Calculated properties

In experiments on Ru2Si (Pnma), the density is 9.749 g/cm³ (X-ray). Calculations on Ru2Si in Pnma with r2SCAN yield a density of 9.81 g/cm³, an energy above competing phases of 39 meV/atom, a cohesive energy of 6.15 eV/atom and a states at Fermi level of 0.73 per eV per atom.
Calculations on trigonal BiAs₃O₉ in P-3m1 with r2SCAN yield an energy of formation of -1.30 eV per atom.